compound  case  theory  result
aqueous [Pt(C2H3O2)(OH)(H2O)2] complex  square planar, singlet, ligand bound by 1 carboxyl O; ligand, in any protonation state: acetate  ωB97M-V/SMD//B3LYP-D4 with no outer waters  E(HOMO) -8.840 eV; E_LUMO (possibly a diffuse state) 0.680 eV; ΔG_solv (implicit solvent) -99.2 kJ/mol; net dipole moment 3.63 D
aqueous [Zr(C5HF6O2)(OH)3(H2O)]  distorted octahedral, singlet, ligand bound by 2 carbonyl O; ligand, in any protonation state: hexafluoroacetylacetonate  ωB97M-V/SMD//B3LYP-D4 with no outer waters  E(HOMO) -9.757 eV; E_LUMO (possibly a diffuse state) -0.589 eV; ΔG_solv (implicit solvent) -102.2 kJ/mol; net dipole moment 7.98 D
aqueous [Pd(CH2N5)(CH3N5)(OH)(H2O)] complex  square planar, singlet, ligand bound by 2 ring N, protonated at ring N; ligand, in any protonation state: 5-aminotetrazolate  ωB97M-V/SMD//B3LYP-D4 with no outer waters  E(HOMO) -8.713 eV; E_LUMO (possibly a diffuse state) 0.356 eV; ΔG_solv (implicit solvent) -131.4 kJ/mol; net dipole moment 9.81 D
aqueous [Au(C2H7NO)(OH)] complex  linear, singlet, ligand bound by 1 amine N, protonated at alcohol O; ligand, in any protonation state: ethanolamine  ωB97M-V/SMD//B3LYP-D4 with no outer waters  E(HOMO) -9.423 eV; E_LUMO (possibly a diffuse state) 1.051 eV; ΔG_solv (implicit solvent) -97.9 kJ/mol; net dipole moment 9.44 D
aqueous [Pb(C4H5O6)(H2O)4]⁺ ion  roughly square pyramidal, singlet, ligand bound by 1 carboxyl O, protonated at alcohol O ×2 and carboxyl O; ligand, in any protonation state: L-tartrate  ωB97M-V/SMD//B3LYP-D4 with no outer waters  E(HOMO) -10.320 eV; E_LUMO (possibly a diffuse state) 0.539 eV; ΔG_solv (implicit solvent) -440.6 kJ/mol; dipole moment about the center of mass 20.26 D
[Sc(C2O4)2(H2O)3]⁻(aq)  pentagonal bipyramidal, singlet, ligand bound by 4 carboxyl O; ligand, in any protonation state: oxalate  ωB97M-V/SMD//B3LYP-D4 with no outer waters  E(HOMO) -9.804 eV; E_LUMO (possibly a diffuse state) 0.604 eV; ΔG_solv (implicit solvent) -464.4 kJ/mol; dipole moment about the center of mass 23.47 D
aqueous [Cd(C10H12N2O8)(H2O)]²⁻  distorted pentagonal bipyramidal, singlet, ligand bound by 2 amine N and 4 carboxyl O; ligand, in any protonation state: ethylenediaminetetraacetate  ωB97M-V/SMD//B3LYP-D4 with no outer waters  E(HOMO) -8.868 eV; E_LUMO (possibly a diffuse state) 0.885 eV; ΔG_solv (implicit solvent) -758.9 kJ/mol; dipole moment about the center of mass 9.14 D
[Co(C3H4N2)3(H2O)3]²⁺ dissolved in water  octahedral, quartet, ligand bound by 3 ring N, protonated at ring N ×3; ligand, in any protonation state: imidazole  ωB97M-V/SMD//B3LYP-D4 with no outer waters  E(HOMO) -9.176 eV; E_LUMO (possibly a diffuse state) 0.549 eV; ΔG_solv (implicit solvent) -694.4 kJ/mol; dipole moment about the center of mass 7.72 D
aqueous [Cu(NH3)5(H2O)]³⁺  octahedral, triplet  ωB97M-V/SMD//B3LYP-D4 with no outer waters  E(HOMO) -10.940 eV; E_LUMO (possibly a diffuse state) -2.828 eV; ΔG_solv (implicit solvent) -1848.3 kJ/mol; dipole moment about the center of mass 2.49 D
aqueous-phase [Bi(C3H4N2)2(H2O)6]3+  distorted dodecahedral, singlet, ligand bound by 2 ring N, protonated at ring N ×2; ligand, in any protonation state: pyrazole  ωB97M-V/SMD//B3LYP-D4 with no outer waters  E(HOMO) -10.084 eV; E_LUMO (possibly a diffuse state) 0.282 eV; ΔG_solv (implicit solvent) -1619.8 kJ/mol; dipole moment about the center of mass 13.60 D
aqueous-phase [Ga(C2H8N2)3]3+  octahedral, singlet, ligand bound by 6 amine N; ligand, in any protonation state: ethylenediamine  ωB97M-V/SMD//B3LYP-D4 with no outer waters  E(HOMO) -10.837 eV; E_LUMO (possibly a diffuse state) 0.535 eV; ΔG_solv (implicit solvent) -1667.5 kJ/mol; dipole moment about the center of mass 0.04 D
aqueous [Ru(H2PO4)3(H2O)3] complex  octahedral, doublet, ligand bound by 3 phosphoryl O, protonated at phosphoryl O ×6; ligand, in any protonation state: phosphate  ωB97M-V/SMD//B3LYP-D4 with no outer waters  E(HOMO) -9.322 eV; E_LUMO (possibly a diffuse state) -0.970 eV; ΔG_solv (implicit solvent) -275.6 kJ/mol; net dipole moment 22.06 D
[WF5(OH)]⁻(aq)  octahedral, spin multiplicity 2  ωB97M-V/SMD//B3LYP-D4 with no outer waters  E(HOMO) -8.044 eV; E_LUMO (possibly a diffuse state) -0.280 eV; ΔG_solv (implicit solvent) -218.6 kJ/mol; dipole moment about the center of mass 3.79 D
aqueous [Ga(C5H7NO4)(H2O)3]⁺ ion  octahedral, singlet, ligand bound by 1 amine N and 2 carboxyl O; ligand, in any protonation state: L-glutamate  ωB97M-V/SMD//B3LYP-D4 with no outer waters  E(HOMO) -10.201 eV; E_LUMO (possibly a diffuse state) 0.377 eV; ΔG_solv (implicit solvent) -523.2 kJ/mol; dipole moment about the center of mass 25.55 D
aqueous [TiCl2(OH)2(H2O)2]⁻  distorted octahedral, doublet  ωB97M-V/SMD//B3LYP-D4 with no outer waters  E(HOMO) -7.422 eV; E_LUMO (possibly a diffuse state) 0.610 eV; ΔG_solv (implicit solvent) -311.2 kJ/mol; dipole moment about the center of mass 10.36 D
aqueous [RuBr(H2O)5]⁺ ion  geometry: octahedral, multiplicity: 1  ωB97M-V/SMD//B3LYP-D4 with no outer waters  E(HOMO) -8.023 eV; E_LUMO (possibly a diffuse state) 0.388 eV; ΔG_solv (implicit solvent) -347.3 kJ/mol; dipole moment about the center of mass 12.17 D